Calculated properties

When gaseous AlCl2(O2CH) is calculated with PBE0-D3(BJ), the Al-Cl bond length (central atom to ligand) is 2.077 Å, the Al-O bond length (central atom to ligand) is 1.890 Å, the q(Al) of the central atom, IAO is 1.19 e and the QTAIM charge on the central Al is 2.47 e.
We ran r2SCAN with spin–orbit coupling + Boltzmann transport with a constant mean free path on IrCuB (No. 43) (geometry optimized at the r²SCAN level, axis convention c < a < b) (remark: not checked against measurements) and found that its relative resistivity change in a transverse magnetic field (orbital effect, averaged over three axes, B times mean free path of 100 T nm) is 2.6 %, its relative resistivity change in a transverse magnetic field (orbital effect, averaged over three axes, B times mean free path of 1000 T nm) is 69 %, its longitudinal orbital MR ratio [ρ(B) − ρ(0)]/ρ(0) at Bℓ = 100 T nm, three-axis mean is 1.3 % and its longitudinal orbital MR ratio [ρ(B) − ρ(0)]/ρ(0) at Bℓ = 1000 T nm, three-axis mean is 22 %.
When palladium incorporated on the hafnium sublattice (Pd_{Hf}) in o-hafnium(IV) oxide (No. 29) is calculated with HSE (remark: less sure for a partly filled d or f shell; the host's gap may be too narrow), the (2-/3-) defect level above the top of the valence band is 3.92 eV, the (2-/3-) defect level below the bottom of the conduction band is 2.16 eV, the (3-/4-) defect level above the top of the valence band is 4.57 eV and the (3-/4-) defect level below the bottom of the conduction band is 1.51 eV.
We ran optB88-vdW//rev-vdW-DF2 on SiCl2OC(CH3)(CHC(CH3)(O)) adsorbed on Si-terminated MnP-type RhSi(011) (axes b < a < c) (remark: the same calculation in rev-vdW-DF2 missed its lab check; some starts fell apart, so it may be short-lived) and found that its E_form relative to CH4, H2O, SiH4, HCl and H2 gases is 0.14 eV.